Simulation summary

r2SCAN run on 3C-SiC, (110) face, 6.2 Å layer with hydrogen surface passivation finished: ionization potential = 5.4 eV
PBEsol run on Ca4Te3Se in Pm-3m, Y_{Ca} defect (next to 2 Se and 4 Te), 1 of 16 replaced finished: theoretical widest gap near the Fermi level = 1.257 eV, theoretical gap between filled and empty levels = 0.000 eV
PBEsol run on GaInSbP in Cm finished: mean distance from Sb to its 4 nearest neighbours = 2.718 Å, mean distance from P to its 4 nearest neighbours = 2.471 Å
PBEsol run on hcp Co in P63/mmc, (0001) surface, 13.9 Å film finished: density of states within about 0.2 eV of the Fermi level = 0.863 states/eV per atom, spin polarisation near the Fermi level = -63.77 %, largest spin moment on one atom = 1.689 μB